Simulation summary

| formula | system | theory | remark | 0 K thermochemical threshold energy [eV] |
|---|---|---|---|---|
| N2⁺ + Cu⁻ ion-pair channel in gas-phase electron–Cu(N2) collisions | - | r2SCAN-D4//ωB97X-D3(BJ) | not checked against measurements | 14.34 |
| the gas-phase dissociative ionization e⁻ + GaMe2(OtBu) → GaMe(OtBu) + CH3⁺ + 2 e⁻ | - | B2GP-PLYP-D3(BJ)//ωB97X-D3(BJ) | not checked against measurements | 12.87 |
| the gas-phase dissociative ionization e⁻ + CoCp → Co⁺ + Cp + 2 e⁻ | - | ωB97M-V//ωB97X-D3(BJ) | not checked against measurements; unsure, as CCSD(T) disagrees | 10.33 |
| gas-phase dissociative ionization e⁻ + IrCp(CO)(OH2) → Ir(CO)(OH2)⁺ + Cp + 2 e⁻ | - | r2SCAN-D4//ωB97X-D3(BJ) | not checked against measurements | 10.56 |
| gas-phase dissociative electron attachment e⁻ + Ti(NMe2)(OH)3 → Ti(OH)3⁻ + NMe2 | - | B2GP-PLYP-D3(BJ)//ωB97X-D3(BJ) | not checked against measurements | 2.96 |
| the gas-phase ion-pair formation e⁻ + AlCl2(NEtMe) → AlCl2⁻ + NEtMe⁺ (rearranged) + e⁻ | - | r2SCAN-D4//ωB97X-D3(BJ) | not checked against measurements | 6.93 |
| gas-phase dissociative electron attachment e⁻ + Zr(iPr)(OMe)3 → Zr(OMe)3 + iPr⁻ | - | ωB97M-V//ωB97X-D3(BJ) | not checked against measurements | 2.95 |
| gas-phase dissociative ionization e⁻ + TaF5(py) → TaF5 + pyridine⁺ + 2 e⁻ | py: pyridine | r2SCAN-D4//ωB97X-D3(BJ) | not checked against measurements | 10.24 |